| crystal | space group | theory | result |
|---|---|---|---|
| sodium lithium vanadium sulfide Na2LiVS4 | I-42m, tetragonal | r2SCAN meta-GGA | mass density 2.37 g/cm³; decomposition energy (negative if stable) 38 meV/atom; cohesive energy of the solid 3.74 eV/atom |
| Ga2GeO5 | C2/c, monoclinic | r2SCAN meta-GGA | maximum eigenvalue of the hole effective-mass tensor 5.15 m_0; splitting between the top two valence bands at the VBM 0.36 eV; smallest splitting between the lowest and next conduction bands near the conduction band minimum 3.17 eV; minimum splitting between the top two valence bands near the VBM 0.00 eV |
| CrSeCl | Pmma, orthorhombic | HSE06 hybrid DFT | calculated band gap 0.71 eV |
| lithium thallium magnesium telluride LiTlMg2Te3 | P3m1, trigonal | G0W0 from r2SCAN, before the exciton | calculated fundamental gap from G0W0 without electron–hole interaction 2.81 eV |